Computed values

Calculations on the lithium tin selenide LiSn3Se4 (I4/mmm) with r²SCAN+rVV10 yield an E_f of -0.6 eV atom⁻¹.
With r2SCAN, we obtain for intermetallic Zr2Pd3Cu (P4mm) a ρ(300 K) for 8 nm × 8 nm wire (r2SCAN, SOC-corrected where applicable) of 26.8 micro-ohm cm, a Drude relaxation time at 300 K (r2SCAN, with any spin-orbit correction) of 26.9 fs, a Ziman resistivity ρe-ph at T = 77 K (r²SCAN plus SOC correction, if any) of 2.02 micro-ohm cm, an ωp (r2SCAN + SOC correction, if any) of 4.02 eV, a relative temperature coefficient of the electron-phonon resistivity, d(ln ρ)/dT, at 300 K of 0.354 % per K and a ratio of worst-direction to best-direction resistivity in r2SCAN, after any SOC correction of 1.61.